Simulation summary

## ordered MnS0.5Se0.5 (space group R-3m), NSP calculation
RPBE results
N(E) within ~0.4 eV of EF: 1.260 states/eV per atom

## Ni2LuLaO6 (space group Imm2), moments aligned ferromagnetically
PBEsol results
E_form: -2.24 eV atom⁻¹

## InTeI, freestanding sheet, uniaxial Δa/a0 = +3%, with a the shortest lattice vector
PBE results
a-axis length: 8.082 Å
cell parameter along the b axis: 8.487 Å
average distance from each atom to its closest neighbor: 2.788 Å
z_max − z_min of the atomic positions: 4.993 Å
shortest Te–X distance (X in the first shell): 2.855 Å
maximum first-shell Te–neighbour separation r_max: 2.893 Å

## Ruddlesden–Popper Nb2SrLi2O7 (space group I4/mmm), -2% equibiaxial strain in (001)
PBE results
strain component in the direction normal to (001): 2.726 %

## lead monoxide, freestanding sheet
HSE03 results
calculated energy band gap: 3.52 eV

## Zn3Mg3STe5 (space group P3m1)
PBEsol+D3(BJ) results
reciprocal of the direction-averaged inverse hole effective mass: 0.366 m_0

## magnesia (space group Fm-3m)
HSE06 results
calculated direct gap Eg,dir: 6.593 eV
observed: band gap 7.83 eV

## MnFePt2 (space group P4/mmm)
PET-OMat-S (machine-learned potential) results
mean atomic volume: 12.9 Å3/atom